First-principles data

Formula, Symmetry, System, Theory, Remark, Computed bandgap [eV], expt.
Ba4Y3LuO10, Cm, -, DFT-r2SCAN, -, 3.13, -
Sr2Zn4GaSnGe2, Amm2, -, DFT-r2SCAN, -, 0.00, -
ScKTe2, P-421m, -, DFT-HSE06, -, 1.48, -
Pb2ZnSnSe4, P2/m, -, DFT-PBEsol, -, 0.00, -
MoSi2-type Ti2Pd, -, -, sX-LDA, -, 0.00, -
beta′-TiCu4, -, -, HSEsol, -, 0.00, -
Cu2CdSnS2Se2, C2, -, DFT-HSE06, -, 0.98, -
S, C222_1, -, HISS, -, 2.99, "S (native sulfur, Fddd): band gap 2.6 eV (approximate)"
SeOF2, Pca2_1, P = 2 GPa, evGW@r2SCAN, -, 7.31, -
CaAu4Sb, F-43m, -, DFT-HSE06, -, 0.00, -
ilmenite MgTiO3, -, "[0001] axis strained by -4.5%, remaining dimensions unchanged", DFT-HSE06, -, 5.20, "unstrained MgTiO3 (geikielite, R-3): band gap 3.7 eV"
TiVInC, P-3m1, -, PBEsol+DMFT, -, 0.00, -
TiZrGe2Si2, F222, -, DFT-HSE06, -, 0.00, -
NbIrCo, P6_3/mmc, uniaxially strained by +2.4% along [11-20], DFT-HSE06, -, 0.00, -
phenacite-type Ge3N4, -, "biaxially strained by -3% in the (10-10) plane, cell otherwise fixed", DFT-r2SCAN, -, 3.25, -
CsSiS3, P-1, on the lattice of CsSiSe3, HISS+SOC, -, 4.15, -
NbPtCu2, P4/mmm, -, DFT-HSE06, -, 0.00, -
Zn5S4Te, P3m1, uniaxially strained by -3% along [1-100], HSE12s, -, 0.91, -
Sc3GeSe2, Immm, uniaxially strained by +3% along [100], TM, -, 0.00, -
Ir4NiAu, P4/mmm, -, HISS, -, 0.00, -
Cd2GeSiN4, I-4, -, GW (G₀W₀@r2SCAN), -, 2.58, -
HfSnS4, P-3m1, -, HSE06+D3(BJ), -, 1.91, -
PtCu4, I4/m, -, r2SCAN+rVV10, -, 0.00, -
MgCd2Zn5Te8, P3m1, -, DFT-PBEsol, -, 0.95, -
LaMnFeSn2, I-4m2, -, DFT-r2SCAN, not the ground state, 0.00, -
wurtzite MgTe, -, biaxially strained by -0.75% in the (0001) plane, HSE12s, -, 3.36, "unstrained MgTe (β, wurtzite, P63mc): band gap 3.49 eV (direct)"
Ag2NiSi, P63/mmc, -, r2SCAN+rVV10, -, 0.00, -
Hf2Te, I4/mmm, in the unit cell of Ti2Te, DFT-HSE06, -, 0.00, -
Pb4SSe3, Pmmm, -, SCAN+rVV10, -, 0.50, -
GaNbO4, F-43m, "[110] axis strained by +1.5%, remaining dimensions unchanged", DFT-HSE06, -, 6.53, -
YPt3P, P4mm, biaxially strained by -1% in the (001) plane, DFT-HSE06, -, 0.00, -
InBN2, P-4m2, biaxially strained by +1.5% in the (110) plane, TPSSh, -, 1.28, -